Task: estimate the DFT (r2SCAN) result for cubic Hf3 Mg1 N4 in Pm-3m, cubic.
Answer: shear modulus 190.9 GPa and Young's modulus (Y) 460 GPa